a film of pentatitanium trisilicide (0001) on tetragonal hafnium oxide (101) was studied in r²SCAN+rVV10, where its closest atomic contact across the interface equals 2.05 Å and its interface dipole equals -0.692 eV.
a film of yttrium tantalate (11-1) on SiC2N4(100) was studied in r²SCAN+rVV10, where its closest atomic contact across the interface equals 1.63 Å and its interface dipole equals -1.39 eV.
Im-3m Ta(110) on Pnma BaSi2O5(100), fit 2 was studied in r²SCAN+rVV10, where its closest atomic contact across the interface equals 2.10 Å and its interface dipole equals 4.10 eV.
Within r²SCAN+rVV10, a film of platinum(100) on PbBi2S4(001) is found to have a closest atomic contact across the interface of 2.28 Å and an interface dipole of 0.713 eV.